HoRh (110) [Pm-3m] on an AlN (10-10) [P6_3mc] substrate was studied in r2SCAN+rVV10 (remark: this method failed a lab check: work of separation), where its ideal work of separation equals 2.11 J m⁻².
P63/mmc Ru(0001) on I4/mcm CuAl2(110) was studied in r2SCAN+rVV10, where its ideal work of separation equals 4.91 J m⁻², its minimum distance across the interface d_min equals 2.51 Å and its contact potential difference (CPD) equals 0.480 eV.
F-43m InP(111)B on P63/mmc MoS2(0001) was studied in r2SCAN+rVV10, where its ideal work of separation equals 0.346 J m⁻², its minimum distance across the interface d_min equals 2.61 Å and its interface dipole Δ equals 0.279 eV.
Within r2SCAN+rVV10, Ru (10-10) [P6_3/mmc] on a SrBi2Ta2O9 (110) [Cmc2_1] substrate (remark: this method failed a lab check: work of separation) is found to have an ideal work of separation of 1.60 J m⁻².
Pt (111) [Fm-3m] on a BiTi8O7 (010) [Cmmm] substrate, lattice match 2 was studied in r2SCAN+rVV10, where its ideal work of separation equals 3.74 J m⁻², its minimum distance across the interface d_min equals 2.44 Å and its contact potential difference (CPD) equals 2.69 eV.
Within r2SCAN+rVV10, Al (110) [Fm-3m] on a BeO (10-10) [P6_3mc] substrate (remark: this method failed a lab check: work of separation) is found to have an ideal work of separation of 0.666 J m⁻².
MgF2 (110) [P4_2/mnm] on a ZnTe (110) [F-43m] substrate was studied in r2SCAN+rVV10, where its ideal work of separation equals 0.213 J m⁻², its minimum distance across the interface d_min equals 2.28 Å and its interface dipole Δ equals -0.243 eV.
Within r2SCAN+rVV10, FeNi3 (100) [Pm-3m] on a CaO (100) [Fm-3m] substrate (remark: this method failed a lab check: work of separation) is found to have an ideal work of separation of 1.71 J m⁻².
Within r2SCAN+rVV10, CaZnF4 (112) [I4_1/a] on a SrSiO3 (10-1) [C2/c] substrate is found to have an ideal work of separation of 1.03 J m⁻², a minimum distance across the interface d_min of 1.90 Å and an interface dipole Δ of -0.114 eV.
Within r2SCAN+rVV10, YMg (100) [Pm-3m] on a SnSe (010) [Cmcm] substrate (remark: this method failed a lab check: work of separation) is found to have an ideal work of separation of 2.88 J m⁻².
Within r2SCAN+rVV10, P-3m1 SnS2(0001) on P21/m V2O5(001) is found to have an ideal work of separation of 0.193 J m⁻², a minimum distance across the interface d_min of 3.16 Å and an interface dipole Δ of -0.523 eV.
Within r2SCAN+rVV10, Lu2Si2O7 (010) [C2/m] on a Ca4As2O (103) [I4/mmm] substrate is found to have an ideal work of separation of 1.31 J m⁻², a minimum distance across the interface d_min of 2.11 Å and an interface dipole Δ of -0.797 eV.
InPO4 (011) [Cmcm] on a 4H SiC (11-20) substrate was studied in r2SCAN+rVV10, where its ideal work of separation equals 1.83 J m⁻², its minimum distance across the interface d_min equals 1.68 Å and its interface dipole Δ equals 0.974 eV.
YH2 (111) [Fm-3m] on a Ge (111) [Fd-3m] substrate was studied in r2SCAN+rVV10 (remark: this method failed a lab check: work of separation), where its ideal work of separation equals 1.72 J m⁻².
Fd-3m C(100) on I4/mcm Ba3SiO5(001) was studied in r2SCAN+rVV10, where its ideal work of separation equals 1.23 J m⁻², its minimum distance across the interface d_min equals 1.38 Å and its interface dipole Δ equals 4.32 eV.
R-3m RbNdO2(10-14) on I-42d CuGaSe2(110) was studied in r2SCAN+rVV10, where its ideal work of separation equals 0.657 J m⁻², its minimum distance across the interface d_min equals 1.82 Å and its interface dipole Δ equals -2.06 eV.
Within r2SCAN+rVV10, In (101) [I4/mmm] on a Zn2SnO4 (010) [Imma] [spinel (110)] substrate (remark: this method failed a lab check: work of separation) is found to have an ideal work of separation of 1.77 J m⁻².
BaTiF6 (01-12) [R-3m] on a Sr2NI (10-14) [R-3m] substrate was studied in r2SCAN+rVV10, where its ideal work of separation equals 0.775 J m⁻², its minimum distance across the interface d_min equals 1.79 Å and its interface dipole Δ equals 0.556 eV.
MgBr2 (0001) [P-3m1] on an AlP (110) [F-43m] substrate was studied in r2SCAN+rVV10, where its ideal work of separation equals 0.164 J m⁻², its minimum distance across the interface d_min equals 3.59 Å and its interface dipole Δ equals -0.128 eV.
Within r2SCAN+rVV10, InF3 (01-12) [R-3c] on a CaSnF6 (01-12) [R-3] substrate is found to have an ideal work of separation of 1.24 J m⁻², a minimum distance across the interface d_min of 2.13 Å and an interface dipole Δ of -0.561 eV.
ZrB2 (0001) [P6/mmm] on a HfMo2 (111) [Fd-3m] substrate, lattice match 3 was studied in r2SCAN+rVV10, where its ideal work of separation equals 8.61 J m⁻², its minimum distance across the interface d_min equals 2.35 Å and its contact potential difference (CPD) equals 2.48 eV.
CsN3 (100) [I4/mcm] on a TeO2 (110) [P4_12_12] substrate was studied in r2SCAN+rVV10, where its ideal work of separation equals 0.444 J m⁻², its minimum distance across the interface d_min equals 2.75 Å and its interface dipole Δ equals -0.188 eV.
Fm-3m NaBr(100) on R-3m Ca2AsI(10-14) was studied in r2SCAN+rVV10, where its ideal work of separation equals 0.239 J m⁻², its minimum distance across the interface d_min equals 3.11 Å and its interface dipole Δ equals -0.401 eV.
Fm-3m Al(110) on Fd-3m ZnGa2O4(110), fit 3 was studied in r2SCAN+rVV10 (remark: this method failed a lab check: work of separation), where its ideal work of separation equals 2.23 J m⁻².